{"formula": "CaAgI3", "sg": "C2/c", "case": "(201) surface", "xc": "DFT (r2SCAN)", "remark": "perhaps lowered by a distortion", "E_surf [J/m²]": 0.1}
{"formula": "Cs2TlInAs2", "sg": "Ibam", "case": "(010) surface", "xc": "r²SCAN+rVV10", "E_surf [J/m²]": 0.2}
{"formula": "LaMnB₄", "sg": "No. 65", "case": "(201) slab", "xc": "DFT (r2SCAN)", "E_surf [J/m²]": 1.7}
{"formula": "Fe₈Co₃Au", "sg": "No. 123", "case": "(112) slab", "xc": "DFT (r2SCAN)", "E_surf [J/m²]": 2.4}
{"formula": "Sr2SnO4", "sg": "P-62m", "case": "(10-11) surface", "xc": "DFT (r2SCAN)", "E_surf [J/m²]": 1.2}
{"formula": "LaMg₁₂", "sg": "No. 139", "case": "(100) slab", "xc": "DFT (r2SCAN)", "E_surf [J/m²]": 0.8}
{"formula": "wurtzite-derived beryllium silicon nitride", "case": "(010) slab", "xc": "DFT (r2SCAN)", "E_surf [J/m²]": 2.6}
{"formula": "La₂Si₂As₂P₃H", "sg": "No. 4", "case": "(100) slab", "xc": "DFT (r2SCAN)", "E_surf [J/m²]": 0.7}